Crystal, Space group, System, Functional, Remark, A_iso(¹¹⁵In) [MHz], ¹¹⁵In dipolar hyperfine coupling T (A∥ = A_iso + 2T) [MHz]
InGaZnO4, P2/m, "vacancy of O next to a vacancy of Zn, Ga and Zn ordered in rows, charge +1, spin 1/2, on the O site with 2 Ga and 2 Zn at a mean 1.99 Å, about C1 symmetry, nucleus: In with 6 O at 2.12 to 2.23 Å, 2.22 Å from the atom with the most spin", r²SCAN on HSE06 geometries, the isotropic part lacks core polarization, -213, 1.89
bixbyite In2O3, -, "O_i defect, charge +1, spin 1/2, about C1 symmetry, nucleus: In with 6 O at 2.08 to 2.21 Å, 3.15 Å from the atom with the most spin", r²SCAN on HSE06 geometries, the isotropic part lacks core polarization, -35.0, -0.23